Task: estimate the BEEF-vdW + harmonic transition-state theory on rescaled rev-vdW-DF2 geometries and vibrations result for inward H diffusion at Rh(110) (1.6 H/nm², most stable subsurface site at depth ≤ 2.15 Å → most stable site at depth 2.15–4.3 Å, no tunneling correction).
Answer: base-10 logarithm of the rate constant in s⁻¹ at 200 °C 8.0, base-10 logarithm of the rate constant in s⁻¹ at 300 °C 8.8 and base-10 logarithm of the rate constant in s⁻¹ at 400 °C 9.4

Q: What does transition-state theory on r2SCAN+rVV10 give for the reaction Hf-O + H2O → Hf-OH + H-O of one molecule with one Hf-O bond in HfO2 glass (at one representative 2.2 Å Hf–O bond, attacked Hf coordinated by 6 O, leaving O by 4 Hf at 99°, 102° and 105° to that bond) (remark: not checked against measurements; a learned potential made the glass; other bonds change too; the search is unsure in glasses with a metal; includes the molecule's move from another atom, where it may react more easily; rough, as the saddle's unstable mode wasn't resolved; the attacked bond doesn't fully break; a higher saddle may lie on the way; no tunnelling or back reaction)?
A: The log10 rate coefficient (s⁻¹, molecule already at the bond, 400 °C) is -9.1 and the log10 rate coefficient (s⁻¹, molecule already at the bond, 900 °C) is 0.4.

Q: What does transition-state theory on r2SCAN+rVV10 give for the reaction Si-H + HF → Si-F + H2 of one molecule with one Si-H bond in amorphous silicon nitride with excess silicon and 13 at.% incorporated H (SiN:H, simulated as Si52N56H16) (one site selected as typical, initial bond length 1.47 Å, attacked Si linked to 1 H and 3 N, leaving-group H to 1 Si) (remark: not checked against measurements; the glass is a bond-switching model; may be several orders of magnitude too high; no tunnelling or back reaction)?
A: The log10 rate coefficient (s⁻¹, molecule already at the bond, 25 °C) is -1.0 and the lg r at 25 °C (reaction frequency r per bond in s⁻¹, gas uptake equilibrated at 1 bar) is -11.5.

Task: estimate the BEEF-vdW + harmonic transition-state theory on rescaled rev-vdW-DF2 geometries and vibrations result for inward diffusion of N at the Ir(111) surface (the most weakly bound atom of an adsorbed layer of 10.3 N atoms/nm² (6 per cell), with the others left on the surface, from its most stable site up to 2.15 Å deep to that 2.15 to 4.3 Å deep) (remark: not checked against measurements).
Answer: base-10 logarithm of the rate constant in s⁻¹ at 200 °C -7.9, base-10 logarithm of the rate constant in s⁻¹ at 300 °C -4.2 and base-10 logarithm of the rate constant in s⁻¹ at 400 °C -1.6

Task: estimate the transition-state theory on r2SCAN+rVV10 result for the reaction Sc-O + H2O → Sc-OH + H-O of one molecule with one Sc-O bond in Sc2O3 glass (at one representative 2.31 Å Sc–O bond, attacked Sc coordinated by 7 O, leaving O by 4 Sc at 90°, 100° and 132° to that bond) (remark: not checked against measurements; a learned potential made the glass; other bonds change too; the search is unsure in glasses with a metal; includes the molecule's move from another atom, where it may react more easily; rough, as the saddle's unstable mode wasn't resolved; a higher saddle may lie on the way; no tunnelling or back reaction).
Answer: log10 rate coefficient (s⁻¹, molecule already at the bond, 400 °C) 6.4 and log10 rate coefficient (s⁻¹, molecule already at the bond, 900 °C) 9.1

Task: estimate the rev-vdW-DF2 + harmonic transition-state theory result for outward migration of O at the Si-terminated (111) face of C54-phase TiSi2 (axes a < b < c, 1.5 O atoms/nm², from its most stable site up to 2.15 Å deep to that on the surface) (remark: not checked against measurements; the clean surface is partly reconstructed).
Answer: base-10 logarithm of the rate constant in s⁻¹ at 200 °C 12.1, base-10 logarithm of the rate constant in s⁻¹ at 300 °C 12.3 and base-10 logarithm of the rate constant in s⁻¹ at 400 °C 12.4

Task: estimate the transition-state theory on CCSD(T)//PBE0-D3(BJ) with Lindemann falloff result for the gas-phase reaction Al(CH2CHCH2)(CH3)2 → Al(CH2CHCH)(CH3) + CH4 (remark: the same calculation in ωB97M-V missed its lab check on main-group rates).
Answer: base-10 logarithm of the reaction rate constant in s⁻¹ at 300 °C in N2 at 100 Pa -6.3

Task: estimate the BEEF-vdW + harmonic transition-state theory on rescaled rev-vdW-DF2 geometries and vibrations result for O out-diffusion at Si-terminated TaSi2(10-12) (O areal density 1.0 nm⁻², from the energetically preferred site 2.15–4.3 Å below the surface to that in the top 2.15 Å) (remark: not checked against measurements).
Answer: base-10 logarithm of the rate constant in s⁻¹ at 200 °C 11.9, base-10 logarithm of the rate constant in s⁻¹ at 300 °C 12.1 and base-10 logarithm of the rate constant in s⁻¹ at 400 °C 12.2

Q: What does transition-state theory on ωB97M-V//PBE0-D3(BJ) with Lindemann falloff give for the gas-phase reaction SiH3N(C(CH3)(NCH(CH3)2))(CH(CH3)2) → CH3CH(CH3)NC(CH3)NC(CH3)CH3 + SiH4 (remark: this method missed its lab check on main-group rates)?
A: The base-10 logarithm of the reaction rate constant in s⁻¹ at 300 °C in N2 at 100 Pa is -8.5.

Q: What does r2SCAN+rVV10 + harmonic transition-state theory on rescaled rev-vdW-DF2 geometries and vibrations give for near-surface diffusion of O away from the bulk in Ni/Si-terminated NiSi(111) (axes b < a < c, the most weakly bound atom of an adsorbed layer of 10.4 O atoms/nm² (8 per cell), with the others left on the surface, from its most stable site up to 2.15 Å deep to that on the surface) (remark: not checked against measurements; the layer reconstructs the surface, and other reconstructions may be lower; metastable, as a structure with another adatom moved lies lower; the saddle leads to a state with another adatom moved)?
A: The base-10 logarithm of the rate constant in s⁻¹ at 200 °C is 5.0, the base-10 logarithm of the rate constant in s⁻¹ at 300 °C is 6.4 and the base-10 logarithm of the rate constant in s⁻¹ at 400 °C is 7.4.

Q: What does transition-state theory on r2SCAN+rVV10 give for the reaction Si-C + NH3 → Si-NH2 + H-C of one molecule with one Si-C bond in amorphous SiBCN with 8% H (modelled as Si28B24N54C8H10) (at one 1.81 Å bond picked as typical, with the attacked Si bonded to 2 N and 2 C, and the leaving C to 2 B and 2 Si at angles of 81°, 104° and 132° to the bond) (remark: not checked against measurements; the glass is a bond-switching model; other bonds change too; this glass's gap and easiest reactions may be those of defects; the attacked bond doesn't fully break; no tunnelling or back reaction)?
A: The log10 rate coefficient (s⁻¹, molecule already at the bond, 400 °C) is -18.3, the lg r at 400 °C (reaction frequency r per bond in s⁻¹, gas uptake equilibrated at 1 bar) is -19.3, the log10 rate coefficient (s⁻¹, molecule already at the bond, 900 °C) is -6.0 and the lg r at 900 °C (reaction frequency r per bond in s⁻¹, gas uptake equilibrated at 1 bar) is -8.9.

Task: estimate the rev-vdW-DF2 + harmonic transition-state theory result for inward H diffusion at Pt(111) (H at 2.1 at./nm², from its strongest binding site on the surface to its strongest within 2.15 Å below it, uncorrected for tunneling).
Answer: base-10 logarithm of the rate constant in s⁻¹ at 200 °C 4.1, base-10 logarithm of the rate constant in s⁻¹ at 300 °C 5.7 and base-10 logarithm of the rate constant in s⁻¹ at 400 °C 6.9

Q: What does transition-state theory on ωB97M(2)//PBE0-D3(BJ) with Lindemann falloff give for the gas-phase reaction AlH(CH3)2 → AlH(CH2) + CH4 (remark: the same calculation in ωB97M-V missed its lab check on main-group rates)?
A: The base-10 logarithm of the reaction rate constant in s⁻¹ at 300 °C in N2 at 100 Pa is -17.3.

Q: What does r2SCAN+rVV10 + harmonic transition-state theory on rescaled rev-vdW-DF2 geometries and vibrations give for outward hopping of atomic N at the W(110) facet (absorbed N (up to 2.15 Å deep) to adsorbed, each in its lowest-energy site, 1.8 atoms/nm²)?
A: The base-10 logarithm of the rate constant in s⁻¹ at 200 °C is 10.6, the base-10 logarithm of the rate constant in s⁻¹ at 300 °C is 11.0 and the base-10 logarithm of the rate constant in s⁻¹ at 400 °C is 11.3.

Q: What does transition-state theory on ωB97M-V//PBE0-D3(BJ) with Lindemann falloff give for the gas-phase reaction Al(C2H5)2(EtCp) → Al(cyclo[C(CH2CH2)CHCHCHCH])(C2H5) + C2H6 (remark: this method missed its lab check on main-group rates)?
A: The base-10 logarithm of the reaction rate constant in s⁻¹ at 300 °C in N2 at 100 Pa is -6.7.

Q: What does transition-state theory on r2SCAN+rVV10 give for the reaction Si-Si + NH3 → Si-NH2 + H-Si of one molecule with one Si-Si bond in a-Si:H with 10 at.% H (H12Si108 model) (for a typical Si–Si bond of 2.36 Å, with 4 Si neighbors on the attacked atom and 4 on the leaving atom, whose other bonds make angles of 88°, 102° and 111° with this bond) (remark: not checked against measurements; a learned potential made the glass; other bonds change too; may be several orders of magnitude too high; includes the molecule's move from another atom, where it may react more easily; a higher saddle may lie on the way; no tunnelling or back reaction)?
A: The log10 rate coefficient (s⁻¹, molecule already at the bond, 25 °C) is -17.2.

Task: estimate the rev-vdW-DF2 + harmonic transition-state theory result for inward diffusion of C at the Al-terminated θ-CuAl2(001) surface (1.4 C atoms/nm², from its most stable site on the surface to that up to 2.15 Å deep) (remark: not checked against measurements).
Answer: base-10 logarithm of the rate constant in s⁻¹ at 200 °C 0.4, base-10 logarithm of the rate constant in s⁻¹ at 300 °C 2.6 and base-10 logarithm of the rate constant in s⁻¹ at 400 °C 4.2

Q: What does r2SCAN+rVV10 + harmonic transition-state theory on rescaled rev-vdW-DF2 geometries and vibrations give for inward diffusion of H at the Al-terminated γ-TiAl(110) surface (indices of the four-atom cell, 1.5 H atoms/nm², from its most stable site on the surface to that up to 2.15 Å deep, no tunneling) (remark: not checked against measurements; the slab may have a lower magnetic state)?
A: The base-10 logarithm of the rate constant in s⁻¹ at 200 °C is 1.9, the base-10 logarithm of the rate constant in s⁻¹ at 300 °C is 3.9 and the base-10 logarithm of the rate constant in s⁻¹ at 400 °C is 5.3.

Q: What does RPBE + harmonic transition-state theory on rescaled rev-vdW-DF2 geometries and vibrations give for H in-diffusion at Si-terminated NiSi2(111) (the most weakly bound atom of an adsorbed layer of 9.8 H atoms/nm² (5 per cell), with the others left on the surface, from its most stable site up to 2.58 Å deep to that 2.58 to 5.16 Å deep, no tunneling) (remark: not checked against measurements)?
A: The base-10 logarithm of the rate constant in s⁻¹ at 200 °C is 8.1, the base-10 logarithm of the rate constant in s⁻¹ at 300 °C is 9.0 and the base-10 logarithm of the rate constant in s⁻¹ at 400 °C is 9.6.

Q: What does transition-state theory on r2SCAN+rVV10 give for the reaction Si-O + HF → Si-F + H-O of one molecule with one Si-O bond in Si30C10O55H30 supercell representing OSG (SiCOH) with 1 terminal methyl per 3 Si (one typical bond, r = 1.61 Å, θ(Si–O–Si) = 132°, nearest neighbors of attacked Si: 4 O, of leaving O: 2 Si) (remark: not checked against measurements; the glass is a bond-switching model; may be several orders of magnitude too high; the highest of 2 saddles; no tunnelling or back reaction)?
A: The log10 rate coefficient (s⁻¹, molecule already at the bond, 25 °C) is -10.4 and the lg r at 25 °C (reaction frequency r per bond in s⁻¹, gas uptake equilibrated at 1 bar) is -10.6.

Q: What does r2SCAN+rVV10 + harmonic transition-state theory on rescaled rev-vdW-DF2 geometries and vibrations give for inward diffusion of O at the Ru/Si-terminated CsCl-type RuSi(110) surface (the most weakly bound atom of an adsorbed layer of 5.5 O atoms/nm² (4 per cell), with the others left on the surface, from its most stable site on the surface to that 2.15 to 4.3 Å deep) (remark: not checked against measurements; the layer reconstructs the surface, and other reconstructions may be lower)?
A: The base-10 logarithm of the rate constant in s⁻¹ at 200 °C is -32.8, the base-10 logarithm of the rate constant in s⁻¹ at 300 °C is -24.8 and the base-10 logarithm of the rate constant in s⁻¹ at 400 °C is -19.2.

Q: What does transition-state theory on CCSD(T)//PBE0-D3(BJ) with Lindemann falloff give for the gas-phase reaction SiH3Br → SiHBr + H2 (remark: the same calculation in ωB97M-V missed its lab check on main-group rates)?
A: The base-10 logarithm of the reaction rate constant in s⁻¹ at 300 °C in N2 at 100 Pa is -11.0.

Q: What does transition-state theory on r2SCAN-D4//PBE0-D3(BJ) with Lindemann falloff give for the gas-phase reaction AlH2(CH2CHCH2) → AlH + CH3CHCH2 (remark: the same calculation in ωB97M-V missed its lab check on main-group rates; the saddle lies below the separated products)?
A: The base-10 logarithm of the reaction rate constant in s⁻¹ at 300 °C in N2 at 100 Pa is 1.0.

Q: What does r2SCAN+rVV10 + harmonic transition-state theory on rescaled rev-vdW-DF2 geometries and vibrations give for outward diffusion of O at the Al/Ir-terminated IrAl(110) surface (2.0 O atoms/nm², from its most stable site up to 2.15 Å deep to that on the surface) (remark: not checked against measurements)?
A: The base-10 logarithm of the rate constant in s⁻¹ at 200 °C is 12.2, the base-10 logarithm of the rate constant in s⁻¹ at 300 °C is 12.4 and the base-10 logarithm of the rate constant in s⁻¹ at 400 °C is 12.6.